{"compound": "CsCoPuCl6", "space_group": "P21", "method": "r²SCAN+U+rVV10", "net magnetization [μB/atom]": 0.22}
{"compound": "La2Y3N4", "space_group": "C2/m", "method": "r²SCAN", "net magnetization [μB/atom]": 0.00}
{"compound": "Ba2Fe3O8", "space_group": "P-1", "method": "r²SCAN+U", "net magnetization [μB/atom]": 0.00}
{"compound": "YZr3", "space_group": "P-6m2", "method": "r²SCAN", "net magnetization [μB/atom]": 0.00}
{"compound": "Ca4SiN", "space_group": "Cmcm", "method": "r²SCAN+rVV10", "net magnetization [μB/atom]": 0.00}
{"compound": "Cs2N2F", "space_group": "C2/m", "method": "r²SCAN+rVV10", "net magnetization [μB/atom]": 0.00}
{"compound": "CeHTe", "space_group": "P6_3/mmc", "method": "r²SCAN", "net magnetization [μB/atom]": 0.33}
{"compound": "SrY2Ru", "space_group": "P4/mmm", "method": "r²SCAN", "net magnetization [μB/atom]": 0.00}
{"compound": "Ba2RhZn", "space_group": "P63/mmc", "method": "r²SCAN+rVV10", "net magnetization [μB/atom]": 0.00}
{"compound": "B2 zirconium cobalt", "method": "BEEF-vdW", "net magnetization [μB/atom]": 0.47}
{"compound": "LiPb(CO3)2", "space_group": "R-3", "method": "r²SCAN", "net magnetization [μB/atom]": 0.00}
{"compound": "ThICl", "space_group": "P21/m", "method": "r²SCAN+rVV10", "net magnetization [μB/atom]": 0.00}
{"compound": "hcp Tb", "space_group": "P63/mmc", "method": "r²SCAN+D3", "remark": "in its own antiferromagnetic order; 4f moments left out", "net magnetization [μB/atom]": 0.00, "measured": "saturation moment per atom = 9.34 μB (extrapolated to 0 K)"}
{"compound": "Ag3MnBr2Cl6", "space_group": "P-1", "method": "r²SCAN+U+rVV10", "net magnetization [μB/atom]": 0.30}
{"compound": "LiAl2Br8", "space_group": "C2/m", "method": "r²SCAN+rVV10", "net magnetization [μB/atom]": 0.00}
{"compound": "MnGeO3", "space_group": "Pmma", "method": "r²SCAN+U", "net magnetization [μB/atom]": 0.00}